We ran HSE06-D3(BJ)//r2SCAN+rVV10 on the reaction PH3(g) → PH2* + H* (dissociative adsorption) at two neighbouring atoms of a step's edge (bare C and bare C) on 4H-SiC(0001) with bilayer-height steps and H termination away from the reaction site (2.62 nm² simulation cell) (remark: not checked against measurements) and found that its E$_{ads}$ of the unreacted molecule (negative = bound) is -1.84 eV and its reaction energy relative to the separated reactants is -3.84 eV.
When the reaction AsH3(g) + H* → AsH2* + H2(g) (exchange with a surface group; the two bonds swap partners) at a surface Si atom on hydrogen-passivated silicon (111) surface (computational cell spanning 1.15 nm^2) is calculated with r2SCAN+rVV10 (remark: not checked against measurements), the binding energy of the reactant to the surface (negative if bound) is -0.13 eV, the reaction energy with reactants and products at infinite separation is -0.44 eV, the energy of the adsorbed products relative to the separated reactants, prior to desorption is -0.47 eV and the volatile by-product desorption energy is 0.03 eV.
When the etch step (*O)3SiF + HF(g) → (*O)2SiF2 + *OH (HF breaking the Si-O back bond) on amorphous SiO$_2$ surface with 4.1 OH nm⁻² (initial bond lengths at one Si site: Si–F 1.58 Å, Si–O 1.60, 1.61, 1.63 Å, cell area 1.45 nm²) is calculated with rev-vdW-DF2//r2SCAN+rVV10 (remark: not checked against measurements; one patch of a glass that a learned potential made; one site of one small amorphous model; the reference surface relaxed to a lower form; the surface is metastable, as it has a lower form), the adsorption energy E$_{ads}$ prior to reaction, with negative values for exothermic adsorption is -0.43 eV and the reaction energy from the separated reactants to the product is -1.30 eV.
We ran rev-vdW-DF2//r2SCAN+rVV10 on the reaction Ge2H6(g) → GeH3* + GeH3* (dissociative adsorption) at two bonded surface atoms (bare Ge and bare Ge) on otherwise H-covered Si(110) (1.25 nm² cell) (remark: not checked against measurements) and found that its E$_{ads}$ of the unreacted molecule (negative = bound) is -0.42 eV and its reaction energy at the most stable site found, from separated reactants to product is -1.77 eV.
When the reaction N-H* + ZrCl4 → N-ZrCl3* + HCl (first ligand exchange) on β-Si$_3$N$_4$(0001) bearing 6.0 NH$_2$ groups and 6.0 NH groups per nm² (1.50 nm² simulation cell) is calculated with ωB97M-V//r2SCAN+rVV10 with a CCSD(T) cluster correction (remark: not checked against measurements; other bonds change too), the E$_{ads}$ of the unreacted molecule (negative = bound) is -1.54 eV.
We ran ωB97M-V//r2SCAN+rVV10 with a CCSD(T) cluster correction on the reaction SiH4(g) + H* → SiH3* + H2(g) (exchange with a surface group; the molecule's Si atom gives one of its own H atoms to the leaving group, and takes the surface's) at a surface Ge atom on hydrogen-covered germanium (111) surface (1.25 nm² simulation cell) (remark: not checked against measurements) and found that its E$_{ads}$ of the unreacted molecule (negative = bound) is -0.18 eV, its energy of the separated products relative to the separated reactants is -0.29 eV, its ΔE$_{rxn}$ from the separated reactants to the adsorbed products, prior to desorption is -0.34 eV and its energy of desorption of the gaseous product is 0.05 eV.
When the ligand transfer F* + Si(CH3)4 → CH3* + SiF(CH3)3, which hands CH3 to a top Ga atom (originally bonded to 3 F and 2 O) on surface-fluorinated β-Ga$_2$O$_3$(010), 11.6 F nm⁻² (in-plane supercell area: 1.37 nm2) is calculated with r2SCAN+rVV10 (remark: not checked against measurements; the surface is metastable, as it has a lower form), the adsorption energy E$_{ads}$ prior to reaction, with negative values for exothermic adsorption is -0.84 eV, the ΔE$_{rxn}$ (separated reactants → adsorbed products, before desorption) is -1.50 eV and the energy of reaction from isolated reactants to desorbed products, with the surface in its most stable structure found is -0.64 eV.
We ran RPBE//r2SCAN+rVV10 on the reaction C2H4(g) → C2H4* (addition to dangling bonds; one C atom bonds to the bare site) at a bare C atom on otherwise H-covered diamond(001)-2×1 (H bonded to a neighbouring C, A = 1.01 nm² per cell) (remark: not checked against measurements) and found that its E$_{ads}$ of the unreacted molecule (negative = bound) is 0.15 eV and its reaction energy relative to the separated reactants is -0.25 eV.